nickel platinum bismuth oxide NiPtBi₂O₈ (space group P2/m), Sn incorporated on the Bi sublattice, 1/4 substitution | GGA-PBEsol | mean density of states in a window of roughly ±0.4 eV centred on EF: 0.350 states/eV per atom | near-EF spin polarization: 4.41 % | total magnetization of the cell: 2.787 μB | largest local spin magnetic moment μ_spin: 0.870 μB
Pt₂Si (diplatinum silicide) (space group P31m), Ta incorporated on the Pt sublattice (11-fold site), 1/18 substitution | r²SCAN | mean density of states in a window of roughly ±0.4 eV centred on EF: 0.268 states/eV per atom
BaTeSe₂ (space group P4mm), K incorporated on the Ba sublattice, 1/8 substitution | rMS-RPBEl | mean density of states in a window of roughly ±0.4 eV centred on EF: 0.262 states/eV per atom
Ru-Ir-Co compound RuIrCo (space group I4mm), Pd incorporated on the Ru sublattice, 1/9 substitution | GGA-PBEsol | mean density of states in a window of roughly ±0.4 eV centred on EF: 1.235 states/eV per atom | near-EF spin polarization: -3.24 % | total magnetization of the cell: 9.609 μB | largest local spin magnetic moment μ_spin: 1.074 μB
Hf2NbCN2 (space group I4mm), Ta substituting for Hf (next to 4 C and 2 N), 1 in 10 | r²SCAN | mean density of states in a window of roughly ±0.4 eV centred on EF: 0.295 states/eV per atom
Sr-Mg-Rh compound SrMgRh₄ (space group F-43m), neutral O at an interstitial site, 24 atoms/cell | r²SCAN | mean density of states in a window of roughly ±0.4 eV centred on EF: 0.939 states/eV per atom
CaCu₂Bi₂O₄Se₂ (space group I4/mmm), neutral vacant Bi site, 33 atoms/cell | DFT-LDA | mean density of states in a window of roughly ±0.4 eV centred on EF: 0.722 states/eV per atom
palladium copper fluoride PdCuF₆ (space group R-3), Cd incorporated on the Cu sublattice, 1/4 substitution | BEEF-vdW | mean density of states in a window of roughly ±0.4 eV centred on EF: 0.263 states/eV per atom | near-EF spin polarization: -85.93 % | total magnetization of the cell: 3 μB | largest local spin magnetic moment μ_spin: 0.722 μB
Ca-V-Ir compound Ca₂VIr₃ (space group P6₃/mmc), Mo incorporated on the vanadium sublattice, 1/6 substitution | vdW-DF-C09 | mean density of states in a window of roughly ±0.4 eV centred on EF: 0.704 states/eV per atom
Ti-Al compound TiAl₂ (space group P6₃/mmc), Mn incorporated on the Ti sublattice, 1/12 substitution | HSE12s (remark: doubtful: the cells may be in different spin or electronic states, so their differences needn't come from the stated change) | mean density of states in a window of roughly ±0.4 eV centred on EF: 0.225 states/eV per atom
Pt-Cu-Al compound Pt₂CuAl (space group I4/mmm) | GGA-PBEsol | mean density of states in a window of roughly ±0.4 eV centred on EF: 0.257 states/eV per atom
Pt-Pd compound Pt₂Pd₁₃ (space group P-1), neutral vacant Pd site (site 6 of 7), 30 atoms/cell | HISS | mean density of states in a window of roughly ±0.4 eV centred on EF: 1.112 states/eV per atom
Sc₆Ge₂PS₃ (space group P-1), I incorporated on the S sublattice (site 2 of 2), 1/9 substitution | optPBE-vdW | mean density of states in a window of roughly ±0.4 eV centred on EF: 0.298 states/eV per atom
calcium zinc silicide CaZnSi (space group P6₃/mmc) | HSE12 | mean density of states in a window of roughly ±0.4 eV centred on EF: 0.157 states/eV per atom
SnPt₂STe₅ (space group Cm) | optB88-vdW | mean density of states in a window of roughly ±0.4 eV centred on EF: 0.311 states/eV per atom
Ca-Cu-Al compound CaCu₂Al (space group P6₃/mmc), neutral Cu antisite on the Al site, 32 atoms/cell | HISS | mean density of states in a window of roughly ±0.4 eV centred on EF: 0.351 states/eV per atom
hafnium zirconium tantalum selenide Hf₂Zr₂TaSe₁₀ (space group P-3m1) | rVV10 | mean density of states in a window of roughly ±0.4 eV centred on EF: 0.253 states/eV per atom
Sc5Hf3N8 (space group R-3m) | vdW-DF3-opt1 | mean density of states in a window of roughly ±0.4 eV centred on EF: 0.196 states/eV per atom
Nb₂VCN₂ (space group P3m1) | optB88-vdW | mean density of states in a window of roughly ±0.4 eV centred on EF: 0.444 states/eV per atom
Zn-Al compound ZnAl (space group P4/mmm), Cu incorporated on the Zn sublattice, 1/16 substitution | HSE | mean density of states in a window of roughly ±0.4 eV centred on EF: 0.270 states/eV per atom
Pt₂BiSbSe₂ (space group Pm) | DFT-LDA (remark: doubtful: the average over energy may be far from the value at the Fermi level itself, and can even change the other way) | mean density of states in a window of roughly ±0.4 eV centred on EF: 0.439 states/eV per atom
Ti-Ir-Rh compound Ti₂Ir₃Rh₃ (space group P-6m2), neutral vacant Ti site (site 1 of 2), 24 atoms/cell | HSE | mean density of states in a window of roughly ±0.4 eV centred on EF: 0.480 states/eV per atom
MoSi₇C₈ (space group I-4m2) | r²SCAN | mean density of states in a window of roughly ±0.4 eV centred on EF: 0.072 states/eV per atom | near-EF spin polarization: 52.74 % | largest local spin magnetic moment μ_spin: 1.105 μB
nickel palladium boride Ni₅Pd₃B₄ (space group Cm) | HSEsol | mean density of states in a window of roughly ±0.4 eV centred on EF: 0.291 states/eV per atom
Mg2Sc3Ni3 (space group P63/mcm), Co substituting for Ni, 1 in 12 | HSE12s | mean density of states in a window of roughly ±0.4 eV centred on EF: 0.621 states/eV per atom
Ag-Al compound Ag₇Al₃ (space group P-1), Pb incorporated on the Al sublattice (next to 12 Ag), 1/9 substitution | r²SCAN | mean density of states in a window of roughly ±0.4 eV centred on EF: 0.258 states/eV per atom
Y4SbBi3 (space group P2/c), As substituting for Bi (site 3 of 3), 1 in 12 | DFT-LDA (remark: doubtful) | mean density of states in a window of roughly ±0.4 eV centred on EF: 0.163 states/eV per atom
Ti2Ni3Si4 (space group P-3m1), Ta substituting for Ti, 1 in 8 | HSE | mean density of states in a window of roughly ±0.4 eV centred on EF: 0.278 states/eV per atom
NbCoB2 (space group Pnma), Zn substituting for Co, 1 in 8 | r²SCAN+rVV10 | mean density of states in a window of roughly ±0.4 eV centred on EF: 0.476 states/eV per atom
W-Pt compound W₃Pt₁₁ (space group Pm), neutral vacant W site (site 2 of 2), 28 atoms/cell | r²SCAN | mean density of states in a window of roughly ±0.4 eV centred on EF: 0.732 states/eV per atom
Ni-Cu-Zn compound NiCu₇Zn₄ (space group P-1), Au incorporated on the Cu sublattice (next to 7 Cu, 2 Ni and 3 Zn), 1/14 substitution | HSE | mean density of states in a window of roughly ±0.4 eV centred on EF: 0.246 states/eV per atom
Sc-Ru-Co compound Sc₂Ru₃Co (space group R-3m) | r²SCAN | mean density of states in a window of roughly ±0.4 eV centred on EF: 0.839 states/eV per atom | near-EF spin polarization: -17.93 % | largest local spin magnetic moment μ_spin: 1.462 μB